formula  symmetry  case  functional  direction-averaged hole mass m_h (harmonic mean) [m_0]  energy relative to the unstrained structure [meV/atom]  average in-plane stress (tensile positive) [GPa]
PbHfS3  R3c, No. 161  -2.4% biaxial strain in the (0001) plane  r2SCAN meta-GGA  0.632  12.95  -3.596